According to DFT-LDA, B2 ScPt has a C44 of 61.35 GPa, a Poisson's ratio from the Hill-averaged bulk and shear moduli of 0.374, a polycrystalline longitudinal sound velocity of 4.351 km s⁻¹, an isotropic aggregate VS of 1.950 km s⁻¹ and a Debye temperature from elastic constants of 255.1 K. Experimentally, it has a Debye temperature of 227 K (CsCl type, calorimetric, extrapolated to 0 K).

At the vdW-DF-C09 level, Ge2SbScSe5 [P3m1] shows a reciprocal of the direction-averaged inverse hole effective mass of 0.406 m_e.